Computed values

AuPtTi, slab cut parallel to the (001) plane, about 8 Å thick (on the ordered crystal's own axes) | PBEsol | density of states within about 0.2 eV of the Fermi energy: 0.939 states/eV per atom
AlWTaTi, slab cut parallel to the (110) plane, about 12 Å thick, with Ag for the outermost Al | LDA | density of states within about 0.2 eV of the Fermi energy: 0.729 states/eV per atom
BiAuPd2 (No. 225), (110) slab, 4.6 Å film | HSE06 (remark: doubtful) | density of states within about 0.2 eV of the Fermi energy: 0.482 states/eV per atom
TaRuCoZn (F-43m), (110) surface, 12.7 Å film | r2SCAN+rVV10 | density of states within about 0.2 eV of the Fermi energy: 0.504 states/eV per atom
Pd4AuSn (C2/m), (100) surface, 12.5 Å film | LDA | density of states within about 0.2 eV of the Fermi energy: 0.441 states/eV per atom
B20 CrGe (P213), (001) surface, 9.4 Å film | r²SCAN (remark: doubtful) | density of states within about 0.2 eV of the Fermi energy: 0.498 states/eV per atom | spin polarisation near the Fermi level: -18.91 % | largest on-site spin moment: 2.591 μ_B
Au8Al (C2/m), (100) surface, 8.8 Å film | HSE06 (remark: doubtful) | density of states within about 0.2 eV of the Fermi energy: 0.228 states/eV per atom
AuNiPd2 (No. 166), (11-20) slab, 9.6 Å film | HSE06 (remark: doubtful: the cells may be in different spin or electronic states, so their differences needn't come from the stated change) | density of states within about 0.2 eV of the Fermi energy: 0.285 states/eV per atom | spin polarisation near the Fermi level: -17.78 % | largest on-site spin moment: 1.460 μ_B
Zn2InAl2 (I4/mmm), (100) surface, 7.9 Å film | r2SCAN+SOC (remark: doubtful) | density of states within about 0.2 eV of the Fermi energy: 0.306 states/eV per atom
Bi3PtBa (No. 31), (010) slab, 19.6 Å film | vdW-DF-C09 | density of states within about 0.2 eV of the Fermi energy: 0.447 states/eV per atom
Ru2MgGe2 (No. 139), (100) slab, 4.2 Å film | r2SCAN+SOC (remark: doubtful) | density of states within about 0.2 eV of the Fermi energy: 1.050 states/eV per atom
SnAuPd3, slab cut parallel to the (001) plane, about 9 Å thick (on the ordered crystal's own axes) | mTASK | density of states within about 0.2 eV of the Fermi energy: 0.411 states/eV per atom
PtCu8 (I4/mmm), (001) surface, 5.4 Å film | PBEsol (remark: doubtful) | density of states within about 0.2 eV of the Fermi energy: 0.337 states/eV per atom
Zr6Ru5Pd (Immm), (001) surface, 20.7 Å film | PBEsol | density of states within about 0.2 eV of the Fermi energy: 0.657 states/eV per atom
Ti2RuNi2Al5 (P4/mmm), (101) surface, 5.7 Å film | HSE06 | density of states within about 0.2 eV of the Fermi energy: 0.412 states/eV per atom
Rh3Ga (Pm-3m), (111) surface, 8.8 Å film | r²SCAN | density of states within about 0.2 eV of the Fermi energy: 1.137 states/eV per atom